Q: What does DFT-r2SCAN give for tetragonal CaLa2Rh4Sn3 (P-4m2)?
A: The DOS at E_F with SOC is 0.66 per eV per atom.

Task: estimate the r2SCAN+U+rVV10 result for monoclinic MnFeCl5 (C2/c).
Answer: first-neighbor distance r(Fe–Cl) 2.21 Å and first-neighbor distance r(Mn–Cl) 2.43 Å